Calculated properties

According to r2SCAN, SrRh2Si2 in I4/mmm has an electrical resistivity at 300 K of 16 uOhm cm.
According to PBEsol, CaNi2Zn3 in P6/mmm has an electrical resistivity at 300 K of 11 uOhm cm.
According to r2SCAN, ScRhPtZn in F-43m has an electrical resistivity at 300 K of 14 uOhm cm.
According to PBEsol, Pt3HgTl2 in P6/mmm has an electrical resistivity at 300 K of 16 uOhm cm.